When tetragonal TiCoNiAl(1 1 0) (P4mm) (4.2-Å-thick slab) is calculated with MACE-MPA-0 (machine-learned potential), the surface energy is 1.69 J/m².
When orthorhombic HfSnO4(0 1 0) (Cmmm) (10.3-Å-thick slab) is calculated with MACE-MPA-0 (machine-learned potential), the surface energy is 1.13 J/m².
When orthorhombic AgCuPdSn(1 0 0) (Pmn2_1) (9.0-Å-thick slab) is calculated with MS2 (remark: doubtful: it includes the strain energy of another functional's geometry), the surface energy is 1.08 J/m².
When the (110) surface of TaNb3 (Fm-3m) (4.7 Å film) is calculated with PET-OMat-S (machine-learned potential), the surface energy is 2.12 J/m².
We ran MACE-MPA-0 (machine-learned potential) on cubic IrSn2(1 1 1) (Fm-3m) (3.7-Å-thick slab) and found that its surface energy is 0.76 J/m².
When monoclinic copper(II) fluoride(0 1 0) (4.6-Å-thick slab) is calculated with PBE (remark: doubtful), the surface energy is 0.55 J/m².
When monoclinic Ir3Ni2(1 0 0) (C2/m) (3.8-Å-thick slab) is calculated with LDA (remark: doubtful: it includes the strain energy of another functional's geometry), the surface energy is 3.60 J/m².
We ran PBE on the (10-10) surface of PtPdSi (P-62m) (16.8 Å film) and found that its surface energy is 1.53 J/m².
When tetragonal Ru2Al3(0 0 1) (I4/mmm) (21.4-Å-thick slab) is calculated with PBE (remark: doubtful: it includes the strain energy of another functional's geometry), the surface energy is 1.32 J/m².
We ran PBE on trigonal TaNbC(11-20) (P3m1) (4.7-Å-thick slab) (remark: doubtful: it includes the strain energy of another functional's geometry) and found that its surface energy is 3.33 J/m².
When the (0001) surface of Rh2O3 (R-3c) (4.7 Å film) is calculated with PBEsol (remark: doubtful: it includes the strain energy of another functional's geometry), the surface energy is 1.34 J/m².
When Zr2AlN MAX phase(10-10) (11.2-Å-thick slab) is calculated with AM05 (remark: doubtful: it includes the strain energy of another functional's geometry), the surface energy is 2.48 J/m².